Simulation summary

DFT (r2SCAN) gives a CrB-type YSi(001) slab (terminated by YSi over YSi) an E_surf of 1.23 J m-2.
DFT (r2SCAN) predicts that a Sc2SeS2(010) slab (space group #71) (terminated by Sc2SeS2 over Sc2SeS2, from the bulk band edges) has an electron affinity (EA) of 4.37 eV.
hybrid DFT (HSE06) predicts that B_N–H_i in h-BN has an E_b for (B_N–H_i)[1+] from B_N[0] + H_i[1+] (positive if bound) of 0.45 eV, an E_b for (B_N–H_i)[0] from B_N[1-] + H_i[1+] (positive if bound) of 2.89 eV and an E_b for (B_N–H_i)[1-] from B_N[0] + H_i[1-] (positive if bound) of 2.82 eV.
r2SCAN+U gives a random solid solution of GdTi0.75Fe0.25O3 (space group #62) a heat of formation of -3.40 eV/atom.
DFT (r2SCAN) predicts that the (101) surface of Mg7Sn (space group I4/mmm) (ending in Mg over Mg, Mg, Mg, Mg, Mg and Sn) has a work function Φ of 3.69 eV.
hybrid DFT (HSE06) gives Li on Ca's site in breyite (CaSiO3) (space group P-1) (site 2i at 0.41 0.77 0.35) (remark: further charges may be stable) a (1+/1-) CTL above the VBM of 1.00 eV and a (1+/1-) CTL below the CBM of 5.61 eV.
DD-RSH-CAM predicts that Mg on Al's site in wurtzite AlN (space group P63mc) (remark: further charges may be stable) has a photoluminescence linewidth at 300 K for recombination of a conduction-band electron with the defect in charge state 0 of 0.63 eV.
r2SCAN+rVV10 with HSE06 band edges predicts that K_i in KCuS (space group #62) (in the growth that favours it most) has a formation energy at the VBM for charge state +1 of -0.53 eV and a formation energy at the VBM for charge state 0 of 2.21 eV.
r2SCAN+rVV10 gives a LaCeBr4(10-1) slab (space group #10) (terminated by a half-occupied layer of Br over a half-occupied layer of Ce, a half-occupied layer of Br and LaBr2) a scalar surface stress ½ Tr f (positive if tensile) of -0.3 N/m.
DFT (r2SCAN) predicts that a Ba2Zn3As2O2(103) slab (space group #139) (terminated by ZnO over BaZn, from the bulk band edges) has an ionisation energy of 3.73 eV.
DD-RSH-CAM predicts that S vacancy in SrCuScSe2S (space group Cmcm) (remark: further charges may be stable) has a (2+/0) CTL above the VBM of 0.94 eV and a (2+/0) CTL below the CBM of 1.08 eV.
DFT (r2SCAN) gives Rh at infinite dilution in Y5Ge3 (space group #193) (remark: it replaces Ge) a heat of solution ΔH_sol at the solubility limit of 0.60 eV and a solute misfit volume of -2.8 Å³ per solute atom.
DFT (r2SCAN) gives a La2RuIr3P4(001) slab (space group #115) (terminated by P over RuIr) a work function Φ of 4.80 eV.
DFT (r2SCAN) gives As on Si's site next to interstitial F in α-quartz SiO2 (space group P3221) a metastable (0/1-) CTL above the VBM of 4.66 eV.
DFT (r2SCAN) predicts that v_O[0] in apatite-type Sr5V3O12F (site 12i at 0.09 0.34 0.57, O-rich) has a formation energy of the unrelaxed defect of 5.81 eV and a variation of the total magnetic moment of 0.0 μ_B.
hybrid DFT (HSE06) gives a Ba2CaMoO6(110) slab (space group #225) (terminated by 2 O over Ba2CaMoO2, from the bulk band edges) an electron affinity (EA) of 2.85 eV.
DFT (r2SCAN) gives V_Ta[0] in D022 TaAl3 (Ta-rich) a formation energy of the unrelaxed defect of 2.26 eV and a variation of the total magnetic moment of 0.0 μ_B.
DFT (r2SCAN) gives a half-Heusler ScPtSb(311) slab (terminated by a half-occupied layer of Sc over Pt, from the bulk band edges) an ionisation energy of 3.73 eV.
DFT (r2SCAN) gives a random solid solution of Sr4Ir0.75Rh0.25O6 (space group #167) a mean Ir–O NN distance of 2.04 Å and a mean Rh–O NN distance of 2.10 Å.
r2SCAN with HSE06 band edges predicts that F vacancy in ZnTiF6 (space group R-3) has a ZPL (h⁺ capture at q = 0) of 5.48 eV, a Franck–Condon shift for hole capture at charge 0 of 0.66 eV, a ⟨ħω⟩ (h⁺ capture, initial q = 0) of 70 meV, a Huang–Rhys factor S (lower bound, hole capture, q = 0) of 9.5, a classical barrier ΔE_b for non-radiative hole capture in the 0 charge state of 8.77 eV and a vertical emission energy for radiative hole capture by the 0 state of 4.82 eV.
DFT (r2SCAN) predicts that the (10-10) surface of SrAs2O6 (space group P-31m) (ending in half a plane of SrO2 over As, from the bulk band edges) has an electron affinity (EA) of 2.62 eV.
r2SCAN with HSE06 band edges predicts that Fe on Li's site in LiSi2N3 (space group Cmc21) has a ZPL (h⁺ capture at q = 0) of 3.78 eV, a Franck–Condon shift for hole capture at charge 0 of 0.66 eV, a ⟨ħω⟩ (h⁺ capture, initial q = 0) of 85 meV, a Huang–Rhys factor S (lower bound, hole capture, q = 0) of 7.8, a classical barrier ΔE_b for non-radiative hole capture in the 0 charge state of 3.71 eV and a vertical emission energy for radiative hole capture by the 0 state of 3.13 eV.
hybrid DFT (HSE06) predicts that interstitial Te in K2Te (space group Fm-3m) has a (2+/0) CTL above the VBM of 0.46 eV, a (2+/0) CTL below the CBM of 2.54 eV, a (0/1-) CTL above the VBM of 2.16 eV, a (0/1-) CTL below the CBM of 0.83 eV, a (1-/2-) CTL above the VBM of 2.20 eV and a (1-/2-) CTL below the CBM of 0.80 eV.
DFT (r2SCAN) predicts that the (101) surface of DyMn12 (space group I-4m2) (ending in Mn over DyMn2 and, on the other side, ending in Mn over 2 Mn) has a mean surface energy γ of 1.77 J m-2 and an average tensile surface stress (τ_11 + τ_22)/2 of 0.5 N/m.